Simulation summary

* RbCl2(100) slab in I4/mmm, 9.0 Å film: HSE06 VBM depth below vacuum 6.71 eV
* ordered Sn0.5Ge0.5Se in P2_1/m, two-dimensional structure, 2 layers: TM VBM depth below vacuum 4.67 eV
* CsAg3Se2 in C2/m, (100) surface, 7.6 Å film: LDA VBM depth below vacuum 3.88 eV
* CdZnSe2 in R3m, (11-20) surface, 8.3 Å film: PBEsol VBM depth below vacuum 5.71 eV
* Ga2Te5(101) slab in I4/m, 15.4 Å film: HSE06 VBM depth below vacuum 5.58 eV
* BPSe4(100) slab in I-4, 5.6 Å film: r2SCAN+rVV10 VBM depth below vacuum 5.91 eV
* ordered In0.5Ga0.5S(010) slab in P2_1/m, 11.0 Å film: r2SCAN+D3(BJ)-ATM VBM depth below vacuum 4.93 eV
* ordered Mg0.5Cd0.5Se(11-20) slab in R-3m, 7.9 Å film: PBEsol VBM depth below vacuum 5.07 eV
* SnGe5S6, two-dimensional structure: PBEsol (remark: doubtful) VBM depth below vacuum 4.73 eV
* ordered SnS1.5Te0.5, two-dimensional structure: TM (remark: doubtful) VBM depth below vacuum 5.69 eV
* Sc2S3, Bi substituting for S (3-fold site) in a sheet, 1 in 21: HSEsol (remark: doubtful) VBM depth below vacuum 5.85 eV
* UO2F2 in R-3m, two-dimensional structure, 4 layers: r2SCAN+D3(BJ) VBM depth below vacuum 9.13 eV